Simulation summary

When the complex formed by a vacant oxygen site and chlorine substituting for oxygen in baddeleyite (ZrO2) (charge -2, spin 1/2, on the O site with 4 Zr at a mean 2.21 Å and the O site with 3 Zr at a mean 2.09 Å, about C1 symmetry, nucleus: Zr with 6 O at 2.08 to 2.28 Å, 3.28 Å from the atom with the most spin) is calculated with HSE06 hybrid DFT (remark: not checked against measurements), the quadrupole coupling eQVzz/h of ⁹¹Zr is 19.4 MHz and the field-gradient asymmetry η is 0.70.